compound	case	method	remark	harmonic vibrational frequency [cm^-1]
α-cristobalite SiO<sub>2</sub>(101) surface with 4.9 single silanol groups per nm²	band of the Si-O stretch of OH bonded to Si (mixed with the bend of OH bonded to Si; motion of the slab's own bonds; the lower in wavenumber of 2 such; one mode per cell) at the reacting site after the step O-HfCl3* + iPrOH → O-HfCl2(OiPr)* + HCl (earlier: HfCl4 binds at O-H and loses Cl as HCl), 1.6 nm² supercell	DFT-PBEsol	such values missed their lab check in r2SCAN+rVV10; another conformer than in r2SCAN+rVV10; the product may have lower forms	917